DD-PBE0 on HSE06 geometries predicts that the fluorine-fluorine pair (F_O–F_i) in low quartz (SiO2) (charge -1, spin 1/2, about C1 symmetry, nucleus: Si with 3 O at 1.63 to 1.65 Å, with the most spin) (remark: this charge is never the stable one; the isotropic part lacks core polarization) has an isotropic ²⁹Si hyperfine coupling a of -1276 MHz and an axial ²⁹Si hyperfine coupling b (A∥ = a + 2b) of -56.2 MHz.